DFT results

Crystal & Method & Remark & Harmonic-oscillator adsorption free energy at 10 Pa, 200 °C [eV] & Harmonic-oscillator adsorption free energy at 10 Pa, 300 °C [eV] & Harmonic-oscillator adsorption free energy at 10 Pa, 400 °C [eV] \\
\hline
SiCl3OC(CH3)(CHC(CH3)(O)) adsorbed on Co/Si-terminated CoSi(100) & r2SCAN+rVV10//rev-vdW-DF2 & the same calculation in rev-vdW-DF2 missed its lab check on binding energies; a lower, chelated state may have been missed; the slab's lower magnetic state isn't used & -0.91 & -0.59 & -0.27 \\